Pd₄Sn in Fdd2 by PBEsol+DMFT => max. long-lived d moment (PM state) 0.018 μ_B, instantaneous d-shell moment (maximum over sites) 0.664 μ_B, m*/m_band 1.045
Ba₃O₅Ru in Immm by PBEsol+DMFT => max. long-lived d moment (PM state) 1.341 μ_B, instantaneous d-shell moment (maximum over sites) 1.887 μ_B, m*/m_band 3.358
AlRu₃Ti₂ in P4/mmm by PBEsol+DMFT => max. long-lived d moment (PM state) 0.041 μ_B, instantaneous d-shell moment (maximum over sites) 1.546 μ_B, m*/m_band 1.102
CrO₆ScSr₃ in R3̄c, barium-on-strontium substitution, Ba doping level: 8.33% by PBEsol+DMFT (remark: not the ground state) => max. long-lived d moment (PM state) 2.884 μ_B, instantaneous d-shell moment (maximum over sites) 3.039 μ_B
wolframite-type indium orthovanadate in P2/c by PBEsol+DMFT => max. long-lived d moment (PM state) 0.000 μ_B, instantaneous d-shell moment (maximum over sites) 1.453 μ_B
VCuAl in I4mm, neutral V vacancy, 27-atom cell by PBEsol+DMFT => max. long-lived d moment (PM state) 0.360 μ_B, instantaneous d-shell moment (maximum over sites) 1.972 μ_B
iron germanium telluride in P6₃/mmc by PBEsol+DMFT => max. long-lived d moment (PM state) 1.843 μ_B, instantaneous d-shell moment (maximum over sites) 2.364 μ_B, m*/m_band 3.397
CuAu-type IrNb by PBEsol+DMFT => max. long-lived d moment (PM state) 0.118 μ_B, instantaneous d-shell moment (maximum over sites) 1.713 μ_B
rhodium(III) fluoride in Fd3̄m by PBEsol+DMFT => max. long-lived d moment (PM state) 0.000 μ_B, instantaneous d-shell moment (maximum over sites) 0.816 μ_B
Nb4NiInC2 in P-6m2 by PBEsol+DMFT => max. long-lived d moment (PM state) 0.092 μ_B, instantaneous d-shell moment (maximum over sites) 1.703 μ_B
MnAl in Pm-3m by PBEsol+DMFT => max. long-lived d moment (PM state) 2.498 μ_B, instantaneous d-shell moment (maximum over sites) 2.922 μ_B
C₂GeV₄Zn in P6̄m2 by PBEsol+DMFT => max. long-lived d moment (PM state) 0.177 μ_B, instantaneous d-shell moment (maximum over sites) 1.829 μ_B
strontium hafnium oxide in R3̄c, niobium-on-hafnium substitution, on 1 of 6 sublattice sites by PBEsol+DMFT => max. long-lived d moment (PM state) 0.826 μ_B, instantaneous d-shell moment (maximum over sites) 1.480 μ_B
Ba2CuP2O8 in C2/m, (001) surface, 13.2 Å film by PBEsol+DMFT (remark: not the ground state) => max. long-lived d moment (PM state) 0.859 μ_B, instantaneous d-shell moment (maximum over sites) 0.938 μ_B
Fe₅MnNi₆ in C2/m by PBEsol+DMFT => max. long-lived d moment (PM state) 2.973 μ_B, instantaneous d-shell moment (maximum over sites) 3.290 μ_B
ScTaRuFe in F-43m, Nb substituting for Ta, 1 in 8 by PBEsol+DMFT => max. long-lived d moment (PM state) 0.169 μ_B, instantaneous d-shell moment (maximum over sites) 1.739 μ_B
CoIr₁₂Ni₂ in I4/m by PBEsol+DMFT => max. long-lived d moment (PM state) 0.662 μ_B, instantaneous d-shell moment (maximum over sites) 1.618 μ_B, m*/m_band 1.256
InPd₃ in P6₃/mmc, (0001)-oriented surface, film 15.9 angstroms in thickness by PBEsol+DMFT => max. long-lived d moment (PM state) 0.015 μ_B, instantaneous d-shell moment (maximum over sites) 0.665 μ_B, m*/m_band 1.037
ZrCrGe in P-62m, (10-10) surface, 5.8 Å film by PBEsol+DMFT => max. long-lived d moment (PM state) 3.709 μ_B, instantaneous d-shell moment (maximum over sites) 3.913 μ_B
CrIrTi₂ in Fm3̄m by PBEsol+DMFT => max. long-lived d moment (PM state) 0.806 μ_B, instantaneous d-shell moment (maximum over sites) 2.126 μ_B, m*/m_band 1.491
Fe9PtNi2 in P4/mmm by PBEsol+DMFT => max. long-lived d moment (PM state) 2.111 μ_B, instantaneous d-shell moment (maximum over sites) 2.526 μ_B
Co2FeSi in Fm-3m, Ni substituting for Si, 1 in 8 by PBEsol+DMFT => max. long-lived d moment (PM state) 2.529 μ_B, instantaneous d-shell moment (maximum over sites) 2.738 μ_B
inverse Heusler CoFe₂Ge, beryllium-on-cobalt substitution, on 1 of 8 sublattice sites by PBEsol+DMFT => max. long-lived d moment (PM state) 2.488 μ_B, instantaneous d-shell moment (maximum over sites) 2.703 μ_B
ilmenite-type magnesium metagermanate, cobalt-on-magnesium substitution, Co doping level: 25% by PBEsol+DMFT => max. long-lived d moment (PM state) 2.877 μ_B, instantaneous d-shell moment (maximum over sites) 2.900 μ_B